Simulation summary

Crystal & Symmetry & Case & Method & Remark & Calculated band gap E$_{g}$ [eV] \\
\hline
P & - & free-standing 2D crystal & WC & - & 0.71 \\
orthorhombic BaSiO$_{3}$ & Amm2, orthorhombic & - & PBE0@PBE & - & 5.69 \\
In5Cl9 & R-3c & -1.2% biaxial strain in the (0001) plane & LAK & - & 3.27 \\
Mn3FePd3Ni & Imm2 & +3% uniaxial strain along [100], other dimensions held & AM05 & not the ground state & 0.00 \\